First-principles data

| compound | space group | method | formation enthalpy [eV atom⁻¹] |
|---|---|---|---|
| Mo3SClF23 | I4mm | optB86b-vdW | -2.3 |
| ThAs3N | P21/m | r2SCAN+rVV10 | -0.9 |